Calculated properties

MnO (F-43m)
functional: PBEsol+SOC
DOS near EF (about ±0.4 eV): 0.334 states/eV per atom
maximum site-projected spin moment: 4.399 μ_B
largest orbital moment magnitude on any atom: 0.002 μ_B
observed: MnO (Fm-3m): ordered moment = 4.892 μB (for Mn, bulk)

La2YFe3Si6 (C2/m), +3.38% shear strain between [100] and [010]
functional: vdW-DF3-opt1
DOS near EF (about ±0.4 eV): 0.743 states/eV per atom
energy relative to the unstrained structure: 4.249 meV atom⁻¹
shear stress τ: 2.246 GPa